{"formula": "Ag3GeF7", "sg": "R3m", "case": "+1.5% uniaxial strain along [11-20]", "xc": "DFT (PBEsol)", "cell volume per atom [Å3/atom]": 13}
{"formula": "UBC", "sg": "Cmcm, orthorhombic", "case": "+2.4% biaxial strain in the (001) plane", "xc": "TM", "calculated energy gap [eV]": 0.0}
{"formula": "BaRhRuSn2", "sg": "P4/nmm", "xc": "SevenNet-l3i5 (machine-learned potential)", "min. optical phonon freq. at Γ (imag. as negative) [cm⁻¹]": 27.60}
{"formula": "cubic TiAl3", "case": "+0.75% biaxial strain in the (001) plane", "xc": "DFT (PBEsol)", "cell volume per atom [Å3/atom]": 16}
{"formula": "Cr3NbTi2N6", "sg": "P3m1, trigonal", "xc": "PBEsol+DMFT", "max. long-lived d moment (PM state) [μB]": 2.376, "largest unscreened (instantaneous) d-shell local moment [μB]": 2.742}
{"formula": "KNiGaF6", "sg": "P312, trigonal", "case": "spins up-up-down", "xc": "WC", "net spin moment [μ_B/atom]": 0.1}
{"formula": "FeGaAl", "sg": "P42/mmc, tetragonal", "xc": "SevenNet-l3i5 (machine-learned potential)", "remark": "not the ground state; without LO-TO splitting", "top zone-centre optical mode [cm⁻¹]": 349}
{"formula": "Hf3SiO", "sg": "Cmcm, orthorhombic", "xc": "v2-sregTM", "electronic DOS in a window of about ±0.2 eV centered on the Fermi energy [states/eV per atom]": 0.287}
{"formula": "Mg2ZnO3", "sg": "I4/mmm, tetragonal", "case": "+1% biaxial strain in the (100) plane, other dimensions held", "xc": "DFT (LDA)", "strain energy [meV atom⁻¹]": 2.447, "mean in-plane stress (negative in compression) [GPa]": 4.125}
{"formula": "HfCuSi", "sg": "P63/mmc, hexagonal", "xc": "DFT (r2SCAN)", "electronic DOS in a window of about ±0.2 eV centered on the Fermi energy [states/eV per atom]": 0.344}
{"formula": "sudovikovite (PtSe2)", "xc": "HSE06+D3(BJ)", "calculated energy gap [eV]": 0.0, "lab value": "PtSe2 (1T, P-3m1): band gap 0.62 eV (film, bilayer, scanning tunneling spectroscopy)"}
{"formula": "HfNb2WO10", "sg": "P4, tetragonal", "case": "at 10 GPa", "xc": "HSE06+BSE", "R(589 nm) [%]": 15.32, "optical constant n at 589 nm": 2.286}